DFT results

DFT (LDA) gives wurtzite GaN doped with 37.5% Sc on the cation sites (stress-free, one quasi-random Ga30Sc18N48 cell) (remark: the same calculation in r2SCAN+rVV10 missed its lab check) an optical permittivity perpendicular to c of 6.21 and an optical permittivity along c of 6.43.
DFT (r2SCAN) predicts that wurtzite-structure GaN containing 16.7 at.% calcium and 16.7 at.% titanium relative to total cations (stress-free, one quasi-random Ga32Ca8Ti8N48 cell) (remark: the same calculation in r2SCAN+rVV10 missed its lab check) has an optical permittivity perpendicular to c of 6.01 and an optical permittivity along c of 6.14.
hybrid DFT (HSE06) gives wurtzite Al0.67Sc0.33N doped with 16.7% La on the cation sites (stress-free, one quasi-random Al24Sc16La8N48 cell) (remark: the same calculation in r2SCAN+rVV10 missed its lab check) an optical permittivity perpendicular to c of 5.41 and an optical permittivity along c of 5.52.
DFT (r2SCAN) predicts that wurtzite GaN with P on 4.17% of the anion sites (stress-free, Ga48P2N46 cell) (remark: the same calculation in r2SCAN+rVV10 missed its lab check) has an optical permittivity perpendicular to c of 5.61 and an optical permittivity along c of 5.84.
DFT (r2SCAN) predicts that wurtzite Al0.75Sc0.25N doped with 16.7% Y on the cation sites ((0001) film at -3% biaxial strain, one quasi-random Al28Sc12Y8N48 cell) (remark: the same calculation in r2SCAN+rVV10 missed its lab check) has an optical permittivity perpendicular to c of 5.22 and an optical permittivity along c of 5.36.
DFT (LDA) predicts that wurtzite AlN doped with 33.3% Yb on the cation sites (stress-free, one quasi-random Al32Yb16N48 cell) (remark: the same calculation in r2SCAN+rVV10 missed its lab check) has an optical permittivity perpendicular to c of 5.42 and an optical permittivity along c of 5.60.
DFT (PBEsol) gives wurtzite Al0.67Sc0.33N with La on 16.7% of the cation sites ((0001) film at +1% biaxial strain, one quasi-random Al24Sc16La8N48 cell) (remark: the same calculation in r2SCAN+rVV10 missed its lab check) an optical permittivity perpendicular to c of 6.41 and an optical permittivity along c of 6.61.
DFT (r2SCAN) predicts that wurtzite Al0.75Sc0.25N doped with 16.7% Ga on the cation sites ((0001) film at +3% biaxial strain, one quasi-random Al28Sc12Ga8N48 cell) (remark: the same calculation in r2SCAN+rVV10 missed its lab check) has an optical permittivity perpendicular to c of 5.05 and an optical permittivity along c of 5.26.
r²SCAN+rVV10 gives wurtzite-structure GaN containing 25 at.% zinc and 25 at.% silicon relative to total cations (stress-free, one quasi-random Ga24Zn12Si12N48 cell) (remark: this method missed its lab check) an optical permittivity perpendicular to c of 5.24 and an optical permittivity along c of 5.40.
DFT (LDA) predicts that O-substituted wurtzite Al0.75Sc0.25N (anion-site fraction 6.25%) with compensating cation vacancies (cation-site fraction 2.08%) ((0001) film at -2% biaxial strain, one quasi-random Al35Sc12N45O3 cell) (remark: the same calculation in r2SCAN+rVV10 missed its lab check) has an optical permittivity perpendicular to c of 4.99 and an optical permittivity along c of 5.17.
DFT (r2SCAN) gives wurtzite-structure AlN containing 8.33 at.% calcium and 8.33 at.% hafnium relative to total cations ((0001) film at -3% biaxial strain, one quasi-random Al40Ca4Hf4N48 cell) (remark: the same calculation in r2SCAN+rVV10 missed its lab check) an optical permittivity perpendicular to c of 4.56 and an optical permittivity along c of 4.82.
DFT (r2SCAN) gives wurtzite Al0.75Sc0.25N with B on 4.17% of the cation sites (stress-free, one quasi-random Al34Sc12B2N48 cell) (remark: the same calculation in r2SCAN+rVV10 missed its lab check) an optical permittivity perpendicular to c of 4.84 and an optical permittivity along c of 5.07.